First-principles data

Task: estimate the rev-vdW-DF2 result for atomic Cl adlayer on Hf/N-terminated HfN(100) (simulation cell of 1.03 nm² in the surface plane) (remark: not checked against measurements; the program warned about an electronic state).
Answer: adlayer formation energy per adsorbate at 1.0/nm², with gas-phase Cl2 as the reference state -3.34 eV, adlayer formation energy per adsorbate at 1.9/nm², with gas-phase Cl2 as the reference state -3.30 eV, adlayer formation energy per adsorbate at 3.9/nm², with gas-phase Cl2 as the reference state -3.22 eV, adlayer formation energy per adsorbate at 4.9/nm², with gas-phase Cl2 as the reference state -3.19 eV, adlayer formation energy per adsorbate at 6.8/nm², with gas-phase Cl2 as the reference state -3.02 eV and adlayer formation energy per adsorbate at 7.8/nm², with gas-phase Cl2 as the reference state -2.99 eV

Q: What does r2SCAN+rVV10//rev-vdW-DF2 give for an adlayer of CH3C on the Si-terminated (111) surface of C54 TiSi2 (simulation cell of 1.36 nm² in the surface plane) (remark: not checked against measurements; the surface itself rearranges)?
A: The adsorbate formation energy averaged over the layer, 7.3 nm⁻², with chemical potentials set by CH4(g) and H2(g) is 2.19 eV, the adsorbate formation energy averaged over the layer, 9.5 nm⁻², with chemical potentials set by CH4(g) and H2(g) is 2.39 eV and the adsorbate formation energy averaged over the layer, 11.0 nm⁻², with chemical potentials set by CH4(g) and H2(g) is 2.69 eV.

Q: What does optB88-vdW//rev-vdW-DF2 give for an adlayer of acac on Si-terminated NiSi2(111) (1.54 nm² cell, acac: acetylacetonate) (remark: not checked against measurements)?
A: The Ē_f per adsorbate (θ = 0.7 nm⁻², zero of energy: CH4(g), H2O(g), H2(g)) is 3.77 eV, the Ē_f per adsorbate (θ = 1.3 nm⁻², zero of energy: CH4(g), H2O(g), H2(g)) is 3.76 eV, the Ē_f per adsorbate (θ = 2.0 nm⁻², zero of energy: CH4(g), H2O(g), H2(g)) is 3.74 eV, the Ē_f per adsorbate (θ = 2.6 nm⁻², zero of energy: CH4(g), H2O(g), H2(g)) is 3.75 eV, the Ē_f per adsorbate (θ = 4.6 nm⁻², zero of energy: CH4(g), H2O(g), H2(g)) is 4.19 eV and the Ē_f per adsorbate (θ = 5.2 nm⁻², zero of energy: CH4(g), H2O(g), H2(g)) is 4.46 eV.

Q: What does optB88-vdW//rev-vdW-DF2 give for an adlayer of atomic Ru on Ru(10-11) (0.93 nm² cell) (remark: not checked against measurements; lies above a mixture of thinner and denser layers in rev-vdW-DF2)?
A: The average formation energy per adsorbate at a coverage of 4.3 nm⁻², relative to bulk Ru is 0.55 eV, the average formation energy per adsorbate at a coverage of 7.6 nm⁻², relative to bulk Ru is 0.46 eV, the average formation energy per adsorbate at a coverage of 9.7 nm⁻², relative to bulk Ru is 0.28 eV and the average formation energy per adsorbate at a coverage of 11.9 nm⁻², relative to bulk Ru is 0.17 eV.

Q: What does optB88-vdW//rev-vdW-DF2 give for the SiH/ScSi(010) adlayer (Sc/Si-terminated substrate, cell axes c < a < b) (simulation cell of 1.16 nm² in the surface plane) (remark: not checked against measurements)?
A: The adsorbate formation energy averaged over the layer, 0.9 nm⁻², with chemical potentials set by SiH4(g) and H2(g) is -0.78 eV, the adsorbate formation energy averaged over the layer, 3.4 nm⁻², with chemical potentials set by SiH4(g) and H2(g) is -0.60 eV, the adsorbate formation energy averaged over the layer, 4.3 nm⁻², with chemical potentials set by SiH4(g) and H2(g) is -0.46 eV, the adsorbate formation energy averaged over the layer, 6.9 nm⁻², with chemical potentials set by SiH4(g) and H2(g) is -0.31 eV, the adsorbate formation energy averaged over the layer, 8.6 nm⁻², with chemical potentials set by SiH4(g) and H2(g) is -0.28 eV and the adsorbate formation energy averaged over the layer, 10.3 nm⁻², with chemical potentials set by SiH4(g) and H2(g) is -0.22 eV.

Task: estimate the r2SCAN+rVV10//rev-vdW-DF2 result for the (110) facet of RuAl, Al/Ru-terminated, with adsorbed NH (simulation cell of 1.01 nm² in the surface plane) (remark: not checked against measurements; the slab's lower magnetic state isn't used).
Answer: adsorbate formation energy averaged over the layer, 12.8 nm⁻², with chemical potentials set by NH3(g) and H2(g) -0.18 eV

Task: estimate the rev-vdW-DF2 result for an adlayer of atomic F on Si-terminated ZrSi2(021) (axes c < a < b) (0.92 nm² cell) (remark: not checked against measurements).
Answer: adlayer formation energy per adsorbate at 1.1/nm², with gas-phase F2 as the reference state -4.20 eV

Q: What does rev-vdW-DF2 give for a layer of adsorbed CH on Ni/Si-terminated NiSi(010) (lattice parameters b < a < c) (simulation cell of 1.16 nm² in the surface plane) (remark: not checked against measurements; the surface itself rearranges; lies above a mixture of thinner and denser layers in rev-vdW-DF2)?
A: The adsorbate formation energy averaged over the layer, 11.3 nm⁻², with chemical potentials set by CH4(g) and H2(g) is 1.64 eV.

Task: estimate the rev-vdW-DF2 result for an adlayer of NH on Al/Co-terminated CoAl(110) (0.91 nm² cell) (remark: not checked against measurements; the surface itself rearranges).
Answer: adsorbate formation energy averaged over the layer, 13.2 nm⁻², with chemical potentials set by NH3(g) and H2(g) -0.06 eV

Task: estimate the optB88-vdW//rev-vdW-DF2 result for an adlayer of atomic Nb on Si-terminated NbSi2(10-12) (1.53 nm² cell) (remark: not checked against measurements).
Answer: average formation energy per adsorbate at a coverage of 0.7 nm⁻², relative to bulk Nb 0.38 eV

Task: estimate the r2SCAN+rVV10//rev-vdW-DF2 result for an adlayer of atomic O on Si-terminated IrSi(011) (axes b < a < c) (1.57 nm² cell) (remark: not checked against measurements).
Answer: adlayer formation energy per adsorbate at 0.6/nm², with gas-phase O2 as the reference state -2.34 eV

Q: What does optB88-vdW//rev-vdW-DF2 give for atomic hydrogen adsorbed as a layer on Co(0001) (simulation cell of 0.85 nm² in the surface plane) (remark: not checked against measurements)?
A: The adlayer formation energy per adsorbate at 1.2/nm², with gas-phase H2 as the reference state is -0.51 eV, the adlayer formation energy per adsorbate at 4.7/nm², with gas-phase H2 as the reference state is -0.49 eV, the adlayer formation energy per adsorbate at 7.1/nm², with gas-phase H2 as the reference state is -0.49 eV, the adlayer formation energy per adsorbate at 9.4/nm², with gas-phase H2 as the reference state is -0.48 eV, the adlayer formation energy per adsorbate at 11.8/nm², with gas-phase H2 as the reference state is -0.46 eV and the adlayer formation energy per adsorbate at 14.1/nm², with gas-phase H2 as the reference state is -0.44 eV.

Q: What does r2SCAN+rVV10//rev-vdW-DF2 give for atomic F adlayer on Al/Rh-terminated RhAl(110) (simulation cell of 1.01 nm² in the surface plane) (remark: not checked against measurements; the surface itself rearranges; may be far too high, as forms that rebuild the surface were set aside)?
A: The adlayer formation energy per adsorbate at 11.9/nm², with gas-phase F2 as the reference state is -3.76 eV.

Q: What does r2SCAN+rVV10//rev-vdW-DF2 give for CH3O overlayer on Mo(110) (simulation cell of 1.12 nm² in the surface plane)?
A: The Ē_f per adsorbate (θ = 0.9 nm⁻², zero of energy: CH4(g), H2O(g), H2(g)) is -0.57 eV, the Ē_f per adsorbate (θ = 3.6 nm⁻², zero of energy: CH4(g), H2O(g), H2(g)) is -0.57 eV, the Ē_f per adsorbate (θ = 5.3 nm⁻², zero of energy: CH4(g), H2O(g), H2(g)) is -0.48 eV, the Ē_f per adsorbate (θ = 7.1 nm⁻², zero of energy: CH4(g), H2O(g), H2(g)) is -0.33 eV, the Ē_f per adsorbate (θ = 8.9 nm⁻², zero of energy: CH4(g), H2O(g), H2(g)) is -0.19 eV and the Ē_f per adsorbate (θ = 10.7 nm⁻², zero of energy: CH4(g), H2O(g), H2(g)) is 0.04 eV.

Q: What does optB88-vdW//rev-vdW-DF2 give for SiH adlayer on the Si-terminated Mo3Si (110) facet (simulation cell of 1.35 nm² in the surface plane) (remark: not checked against measurements)?
A: The adsorbate formation energy averaged over the layer, 14.0 nm⁻², with chemical potentials set by SiH4(g) and H2(g) is -0.09 eV.

Task: estimate the RPBE//rev-vdW-DF2 result for the CN adlayer on the Mo/N-terminated β-Mo2N(001) surface (simulation cell of 1.08 nm² in the surface plane) (remark: not checked against measurements; the surface itself rearranges).
Answer: Ē_f per adsorbate (θ = 10.2 nm⁻², zero of energy: CH4(g), NH3(g), H2(g)) 3.01 eV, Ē_f per adsorbate (θ = 11.1 nm⁻², zero of energy: CH4(g), NH3(g), H2(g)) 3.16 eV and Ē_f per adsorbate (θ = 13.0 nm⁻², zero of energy: CH4(g), NH3(g), H2(g)) 3.44 eV

Task: estimate the r2SCAN+rVV10//rev-vdW-DF2 result for a layer of N* adatoms on Si-terminated HfSi(210) (axis convention b < c < a) (simulation cell of 1.07 nm² in the surface plane) (remark: not checked against measurements).
Answer: adlayer formation energy per adsorbate at 0.9/nm², with gas-phase N2 as the reference state -1.43 eV, adlayer formation energy per adsorbate at 3.7/nm², with gas-phase N2 as the reference state -1.39 eV, adlayer formation energy per adsorbate at 5.6/nm², with gas-phase N2 as the reference state -1.39 eV and adlayer formation energy per adsorbate at 7.5/nm², with gas-phase N2 as the reference state -1.39 eV

Q: What does rev-vdW-DF2 give for an adlayer of IrCp on Ir(211) (simulation cell of 1.82 nm² in the surface plane) (remark: not checked against measurements)?
A: The average formation energy per adsorbate at a coverage of 4.4 nm⁻², relative to bulk Ir and gas-phase CH4 and H2 is 5.09 eV.

Task: estimate the RPBE//rev-vdW-DF2 result for the (100) facet of TiN, N/Ti-terminated, with adsorbed CH3CH(CH3)O (simulation cell of 1.07 nm² in the surface plane) (remark: not checked against measurements; lies above a mixture of thinner and denser layers in rev-vdW-DF2).
Answer: Ē_f per adsorbate (θ = 1.9 nm⁻², zero of energy: CH4(g), H2O(g), H2(g)) 1.98 eV and Ē_f per adsorbate (θ = 2.8 nm⁻², zero of energy: CH4(g), H2O(g), H2(g)) 1.98 eV

Q: What does r2SCAN+rVV10//rev-vdW-DF2 give for an adlayer of TaCp on N-terminated ε-TaN(10-11) (1.96 nm² cell) (remark: not checked against measurements; a forced packing, past saturation)?
A: The average formation energy per adsorbate at a coverage of 4.6 nm⁻², relative to bulk Ta and gas-phase CH4 and H2 is 5.20 eV and the average formation energy per adsorbate at a coverage of 5.1 nm⁻², relative to bulk Ta and gas-phase CH4 and H2 is 5.63 eV.

Q: What does optB88-vdW//rev-vdW-DF2 give for adsorbed P atoms on the Si-terminated RhSi(011) facet, MnP prototype, axis order b < a < c (simulation cell of 1.58 nm² in the surface plane) (remark: not checked against measurements; at best metastable in rev-vdW-DF2; lies above a mixture of thinner and denser layers in rev-vdW-DF2)?
A: The adsorbate formation energy averaged over the layer, 15.8 nm⁻², with chemical potentials set by PH3(g) and H2(g) is -0.39 eV.

Task: estimate the rev-vdW-DF2 result for an adlayer of SiH on Co/Si-terminated CoSi2(110) (1.21 nm² cell) (remark: not checked against measurements; at best metastable in rev-vdW-DF2).
Answer: adsorbate formation energy averaged over the layer, 12.4 nm⁻², with chemical potentials set by SiH4(g) and H2(g) -0.53 eV, adsorbate formation energy averaged over the layer, 13.2 nm⁻², with chemical potentials set by SiH4(g) and H2(g) -0.42 eV and adsorbate formation energy averaged over the layer, 14.0 nm⁻², with chemical potentials set by SiH4(g) and H2(g) -0.35 eV

Q: What does RPBE//rev-vdW-DF2 give for an adlayer of (CH3)3CN on Si-terminated tetragonal WSi2(112) (1.24 nm² cell) (remark: not checked against measurements; the surface itself rearranges; may be far too high, as forms that rebuild the surface were set aside)?
A: The Ē_f per adsorbate (θ = 4.8 nm⁻², zero of energy: CH4(g), NH3(g), H2(g)) is 5.22 eV.

Task: estimate the rev-vdW-DF2 result for SiH adlayer on the Ru/Si-terminated RuSi(110) surface (CsCl structure) (simulation cell of 0.97 nm² in the surface plane) (remark: not checked against measurements).
Answer: adsorbate formation energy averaged over the layer, 1.0 nm⁻², with chemical potentials set by SiH4(g) and H2(g) -0.48 eV, adsorbate formation energy averaged over the layer, 4.1 nm⁻², with chemical potentials set by SiH4(g) and H2(g) -0.67 eV and adsorbate formation energy averaged over the layer, 8.2 nm⁻², with chemical potentials set by SiH4(g) and H2(g) -0.67 eV